r²SCAN+rVV10 run on 4H-SiC(0001), with one H on each top Si atom, after adsorbing 8.1 H per nm², reaction 1/2 H2(g) → H(surface), 0.98 nm² cell (remark: this method missed its lab check on metals; a rebuilt layer, which a real surface needn't reach; on the hexagonally stacked one of this polytype's two terraces) finished: average reaction energy from zero to this coverage = 0.16 eV, coverage-averaged reaction energy, 6.1 nm⁻² → this coverage = 0.04 eV
r²SCAN ΔSCF on r²SCAN+rVV10 geometries run on amorphous SiO2 surface with F at an areal density of 4.1 atoms/nm², surface O atom (bonded to Si, and to C of the adsorbate; 0.9 Å below the adsorbate-free surface's top heavy atom) beside reacted acetone (inserted into a surface Si-O bond), adsorption density 0.69 nm⁻² (remark: its lab check passed, but had no case like this; one small patch, and a learned potential made the glass; the surface is metastable, as it has a lower form; other products may be lower) finished: O 1s binding energy (referenced to the vacuum level of the adsorbate-free surface, calibrated to one measured line) = 538.35 eV, oxygen 1s core-electron binding energy shift (ΔCEBE) from the same level in the substrate = -0.45 eV, O 1s XPS shift due to initial-state effects, measured from the substrate's own peak = -0.43 eV, final-state relaxation term in BE(O 1s) − BE(substrate O 1s) = -0.02 eV